Simulation summary

Calculations on defect chalcopyrite SnHg2Se4 [I-4, no. 82] with HSE06 yield a net magnetic moment of 0.00 μB per atom.
With LDA, we obtain for NbPdZn2 intermetallic [Fm-3m, no. 225] a volume of 14.2 Å³ per atom.
With PBEsol, we obtain for MoGeSi [P4/nmm, no. 129] a resistivity at 300 K of 14.5 μΩ cm.
Calculations on Li4P [R-3m] with r2SCAN yield a volume of 14.0 Å³ per atom.
With r2SCAN, we obtain for AgHoPF [P4/nmm, no. 129] a density of 8.26 g/cm³ and an energy above competing phases of 132 meV/atom.
With the Bethe-Salpeter equation (on r2SCAN's bands), we obtain for ZrSCl6 [P-1, no. 2] a binding energy of the lowest singlet exciton by the Bethe-Salpeter equation of 2.128 eV, a separation of the first bright exciton from the lowest singlet of 1262 meV, a total oscillator strength of the first bright exciton of 0.28 per nm³, a best-polarised oscillator strength of the first bright exciton of 0.8 per nm³ and a height of the lowest singlet exciton above the lowest triplet of 758.4 meV.
Calculations on CsAlH4 [Pnma] with r2SCAN+rVV10 yield a formation energy of -0.30 eV per atom. In experiments on CsAlH4 (phase not stated), the formation enthalpy is -165 kJ/mol (298 K).
With r2SCAN, we obtain for the iridium sulfide Ir2S3 [R-3c, no. 167] a volume of 16.4 Å³ per atom.
With r2SCAN+rVV10, averaged at 300 K, we obtain for Na2GeSeCl2 [P21/m] a mean hole mass of 0.22 mₑ.
With r2SCAN, we obtain for TiAuAl [P63/mmc] a volume of 16.4 Å³ per atom.
With r2SCAN+rVV10, we obtain for antiperovskite SnLa3C a density of 6.46 g/cm³, an energy above competing phases of -22 meV/atom, a cohesive energy of 5.40 eV/atom and a states at Fermi level of 0.48 per eV per atom.
Calculations on the copper niobium selenide CuNbSe2 [P6_3mc, no. 186] with HSE06 yield a calculated band gap of 0.27 eV.